Calculated properties

Crystal; System; Theory; Remark; Result
one additional B atom incorporated in an amorphous WSi₂ matrix; in one cell, at the most stable site, with nearby atoms Si 1.97, Si 2.04, Si 2.10, W 2.24, W 2.25, W 2.32 Å away; r²SCAN; a learned potential made the glass; "partial charge on boron from Bader analysis -1.54 e; approximate partial atomic volume of boron 8.7 Å³; maximum host-atom displacement (Si atom) 0.98 Å"
w-AlN; defect pair of C substituting for N and C substituting for N, charge +3, spin 1/2, about Cs symmetry, nucleus: Al with 4 N at 1.87 to 1.91 Å, 3.8 Å from the atom with the most spin, mean of 2 alike; r2SCAN on HSE06 geometries; -; "quadrupole coupling constant CQ(²⁷Al) -3.00 MHz; spin density integrated over the atom's Voronoi cell 0.002 electrons"
Y atom occupying an W site in amorphous W₂C; avg. over sites; RPBE on r2SCAN geometries; "not checked against measurements; a learned potential made the glass; sites were chosen for an easy hop of the host's atom"; dopant–vacancy pair binding energy, adjacent W vacancy, positive if attractive 0.69 eV
metathesis reaction W(CH₃)₆ + Zn(C₂H₅)₂ → W(C₂H₅)(CH₃)₅ + Zn(C₂H₅)(CH₃) in the gas phase; -; PBE0-D3(BJ)//ωB97X-D3(BJ); not checked against measurements; H(TS) − ΣH(isolated starting reactants) at 298 K for step 2 of 2 on the singlet path 16.0 kJ mol⁻¹
aqueous conversion of [Ge(C2H2O3)(OH)4]²⁻ (octahedral, singlet, ligand bound by 1 alcohol O and 1 carboxyl O) to [Ge(C2H2O3)(OH)4]²⁻ (trigonal bipyramidal, singlet, ligand bound by 1 alcohol O); ligand, in any protonation state: glycolate; PBE0-D3(BJ)/SMD//B3LYP-D4 with no outer waters; not checked against measurements; change in standard Gibbs free energy at 25 °C 9.1 kJ mol⁻¹
Ge–Si bond cleavage in Ge(SiH₃)₃-SiH₃ (a cluster model of SiGe) by HF together with H₃O⁺ in aqueous solution; 3 additional explicit water molecules, 1 M preassociated etchant, direct pathway without adduct formation; ωB97M-V/SMD//B3LYP-D4; this method missed its lab check; "G_rel of the reactant complex (RC) at 25 °C, with the infinitely separated reactants set to zero 33.6 kJ mol⁻¹; free energy of activation for Ge–F bond formation with Ge–Si bond cleavage and 3 hydrogen transfers at 25 °C, measured from the isolated reactants 198.6 kJ mol⁻¹; free energy of the product complex with respect to the isolated reactants at 25 °C 30.2 kJ mol⁻¹"
reaction SiH3CH3* → CH3* + SiH3* on Ru/Si-terminated CsCl-type RuSi(110) precovered with 2.1 tmm per nm²; 0.97 nm² cell, tmm: trimethylenemethane; RPBE//rev-vdW-DF2; "not checked against measurements; it may split as it lands"; reaction energy with each species adsorbed separately 0.46 eV
HfF₄(100); "ligand transfer F* + BCl3 → Cl* + BFCl2, which hands Cl to a top Hf atom (originally bonded to 6 F; already with 2 Cl in place of as many F), surface unit cell of 1.52 nm²"; r2SCAN+rVV10; "not checked against measurements; other bonds change too"; "reaction energy ΔE = E(separated products) − E(separated reactants) 0.20 eV; final-state energy before desorption, relative to the separated reactants -0.49 eV; product desorption energy 0.69 eV"
dissociation of adsorbed CH₂N into CH₂* and N* on Al-terminated Ni₂Al₃(10-11); -; r2SCAN+rVV10//rev-vdW-DF2; not checked against measurements; reaction energy with each species adsorbed separately -1.33 eV
Re adatom on free-standing O-doped 1H-MoSe₂ monolayer (one upper-face Se replaced by O); at the site where it settles coming from above; r2SCAN+rVV10; this method missed its lab check; height relative to the layer mid-plane (negative below) 1.99 Å
first transition state in the aqueous cleavage of the Si-N bond of Si(OPO(OH)2)(OH)2-NHSiH3 (a cluster model of nitride in phosphoric acid) by water (helped by NH3); "3 further explicit waters, etchant at 1 mol/L, associative path; at this point: Si-O forms and H transfer"; B3LYP-D4/C-PCM; -; "Si–N distance to the leaving group 1.869 Å; abs(ν_imag) 113 cm-1; Si-O distance (forming bond) 2.440 Å; bond angle between the attacking and departing groups 174 degrees"
Ga on Ti's site in amorphous Ru50Ti50; mean over sites; PBEsol on r2SCAN geometries; "not checked against measurements; a learned potential made the glass; only 1 site gave a value"; energy of substitution with Ga and Ti chemical potentials taken from the bulk elements -0.01 eV
gaseous TeH(vinyl); name: hydrido(vinyl)tellurium; binary-encounter-Bethe (BEB) theory on G0W0 levels//ωB97X-D3(BJ); this method missed its lab check; total electron-impact ionization cross section at the peak 11.3 Å²
4-atom Sn nanocluster on the Si(100)-(2×1) surface whose dimer atoms are each terminated by one H; non-reacted adsorption configuration; GGA-PBEsol; "the same calculation in r2SCAN+rVV10 missed its lab check; rests on an intact structure that is metastable against reacting with the surface"; total energy difference, heaped or upright configuration minus flat-lying configuration -0.20 eV
Ru occupying W sites at the coincidence-lattice interface of tetragonal WSi₂(110) against Ti-terminated TiN(111); substituting at the W site of greatest compression, areal density one solute per 0.71 nm², 4:9 cell matching, rotation angle 0.2°, TiN in-plane strains of 1.2% and 0.4%; r²SCAN; "not checked against measurements; an idealized interface, with no sites tried inside the TiN"; E_seg relative to a substitutional site in bulk WSi₂ (negative if bound) -0.27 eV
AlMe2(OiPr) adsorbed on Ge(100)-(2×1), with one Cl on each dimer atom; molecular adsorption, coverage 0.78 nm⁻²; HSE06-D3//r2SCAN+rVV10; "not checked against measurements; counts from the monomer, though the vapour can be largely dimers; at best metastable, as a reacted form is lower in r2SCAN+rVV10"; adsorption energy E_ads (negative = exothermic) -0.53 eV
regular C-C bond plus F near the SiO₂-on-4H-SiC interface, polar faces, model 4; in the 4H-SiC, 1.1 Å away from interface 1 with SiO₂, Si face (0001); TASK; "one site in one model; a metastable level in HSE06; the passivant doesn't stay bonded at the defect; the defect moves or rebonds away from this site; its depth differs with its charge; the same calculation in HSE06 missed its lab check"; thermodynamic transition level ε(0/-1) relative to the 4H-SiC valence band maximum 0.50 eV
P21/c Hf₀.₅Zr₀.₅O₂ with 12.5% of the cations replaced by Tm, charge-balanced by O vacancies at 3.12% site concentration; unstressed, disorder represented by a single Hf₁₄Zr₁₄Tm₄O₆₂ quasirandom cell; r2SCAN+rVV10; -; "orientationally averaged static dielectric constant, clamped cell 18.0; minimum principal value of the static relative permittivity tensor at fixed strain 15.5; middle eigenvalue of the static dielectric tensor at fixed strain 18.4; largest eigenvalue of the static dielectric tensor at fixed strain 20.0"
interstitial Ge near the interface of HfO2/SiO2 on Si0.75Ge0.25(001) strained to Si; 7.0 Å into the Si0.75Ge0.25 from interface 4, the lower (001) face of Si0.75Ge0.25 against SiO2, bonded to 2 Ge + 4 Si at charge +2, bonded to 3 Si at charge -2; r²SCAN; "one site in one model; shallow levels aren't counted"; "thermodynamically stable charge state for EF at the Si₀.₇₅Ge₀.₂₅ valence band maximum 2 e; most stable defect charge when the Fermi energy is at the bottom of the Si₀.₇₅Ge₀.₂₅ conduction band 0.00 e"
hydroxylated monoclinic HfO₂(-111) slab carrying 2.3 bridging and 2.3 terminal OH groups per square nanometer; "band of the bend of OH bonded to two Hf (the 3rd highest in wavenumber of 4 such; one mode per cell) at the reacting site after the step O-H* + Si(nPr)Cl3 → O-Si(nPr)Cl2* + HCl, 1.3 nm² supercell"; rev-vdW-DF2; "not checked against measurements; the product may have lower forms"; infrared intensity per cell for polarization perpendicular to the surface 4.9 km/mol
gaseous PtCp2; name: bis(cyclopentadienyl)platinum; ωB97M-V//ωB97X-D3(BJ); not checked against measurements; "IP_vert 6.83 eV; electron affinity (vertical) 0.15 eV; electron affinity (adiabatic, anion rearranged) 1.09 eV; vertical detachment energy of the rearranged anion 1.96 eV"
bilayer of SnSSe (S-Sn-Se from the bottom) on SnSSe (Se-Sn-S from the bottom) midway between AcB CbA and AcB AcB stacking; stacking listed bottom to top, anions in uppercase; optB86b-vdW; "not checked against measurements; sensitive to the choice of valence shells"; "relative energy with respect to AcB CbA stacking 6.94 meV per unit cell; interlayer distance between facing atomic planes 3.056 Å"
amorphous oxide of Ga and Zn in the atomic ratio 2:1; O atom (bonded to 3 Ga at 1.90 to 1.92 Å), defect-free quenched configuration #7; r²SCAN; "such values missed their lab check; a learned potential made the glass"; "nuclear quadrupole coupling constant C_Q of ¹⁷O 6.31 MHz; asymmetry parameter η of the electric field gradient tensor 0.11"
gadolinium–titanium co-doped tetragonal Hf₀.₅Zr₀.₅O₂ (P42/nmc), on 6.25% and 3.12% of cation sites respectively, with 1.56% of O sites vacant as compensation; unstressed, disorder represented by a single Zr₁₅Hf₁₄Gd₂TiO₆₃ quasirandom cell; LDA; the same calculation in r2SCAN+rVV10 missed its lab check; "orientationally averaged static dielectric constant, clamped cell 35.8; minimum principal value of the static relative permittivity tensor at fixed strain 23.3; middle eigenvalue of the static dielectric tensor at fixed strain 41.4; largest eigenvalue of the static dielectric tensor at fixed strain 42.9"